Calculated properties

We ran LDA on a (111) surface slab of Li2Te (lithium telluride) (roughly 11 Å in thickness, outermost Li sites occupied by In) and found that its VBM depth below vacuum is 4.61 eV.